Q: What does DFT-LDA give for Cd₃ZnS₃Se in Pm (uniaxial strain ε = +2.25% along [010])?
A: The effective mass of electrons is 0.12 m_0.

Task: estimate the AM05 result for Mg2SSe in P-4m2.
Answer: effective mass of electrons 0.23 m_0

Task: estimate the PW91 result for PbCd₃Se₄ in Cm ((100) plane strained biaxially by +1.2%) (remark: doubtful: the k-points may have missed a band edge, or a crossing of bands).
Answer: effective mass of electrons 0.30 m_0

Task: estimate the DFT (PBEsol) result for Ba4HfSnZr2O12 in P4/mmm (remark: doubtful).
Answer: effective mass of electrons 0.52 m_0

Q: What does DFT (PBEsol) give for Y3ScO6 in R3 (remark: doubtful)?
A: The effective mass of electrons is 1.27 m_0.

Q: What does r2SCAN+D3(BJ) give for AlSe in C2/m?
A: The effective mass of electrons is 0.44 m_0.

Q: What does RPBE give for CdHgCl4 in C2/m?
A: The effective mass of electrons is 0.45 m_0.

Q: What does DFT (PBE) give for PbTiO2S in P4mm (at 5 GPa) (remark: doubtful)?
A: The effective mass of electrons is 0.82 m_0.

Task: estimate the DFT (PBE) result for Ba₃ZrPb₂O₉ in P3̄m1.
Answer: effective mass of electrons 0.22 m_0

Task: estimate the DFT (PBEsol) result for Zn₂Ge₂AsP₃ in C2.
Answer: effective mass of electrons 0.22 m_0

Q: What does DFT (r2SCAN) give for RbLuPI in R3m (under an applied pressure of 4 GPa)?
A: The effective mass of electrons is 0.69 m_0.

Q: What does DFT (PBE) give for Cd₃ZnSeTe₃ in R3m?
A: The effective mass of electrons is 0.05 m_0.

Q: What does GLLB-SC give for ZnSiO3 in C2/m (-2.25% uniaxial strain along [010])?
A: The effective mass of electrons is 0.39 m_0.

Q: What does DFT (PBEsol) give for K₅F₃Cl₂ in R3̄m (under an applied pressure of 3 GPa)?
A: The effective mass of electrons is 0.49 m_0.

Q: What does DFT (PBE) give for Li₂TaNbO₆ in R3 (remark: doubtful)?
A: The effective mass of electrons is 1.41 m_0.

Task: estimate the DFT (r2SCAN) result for ZnGeN₂ in R3̄m.
Answer: effective mass of electrons 0.35 m_0